DFT results

crystal, space group, functional, atomic volume [Å3/atom]
Fe2Co13, P-1, r2SCAN, 10.9
CaCu₄P₂, "P4₂/mnm, tetragonal", r2SCAN+rVV10, 14.0
NaMn(SeO₄)₂, "C2/m, monoclinic", r2SCAN, 13.1
TbPdGe, "Imm2, orthorhombic", r2SCAN, 19.5
TlSrCl₃, "Pnma, orthorhombic", r2SCAN, 32.2
AuAsSe, "Pnma, orthorhombic", r2SCAN, 25.1
CrCd₇Si₈As₄P₁₂, "P1, triclinic", r2SCANh, 21.6
ordered Ta₀.₅Nb₀.₅, "Cmmm, orthorhombic", r2SCAN, 18.0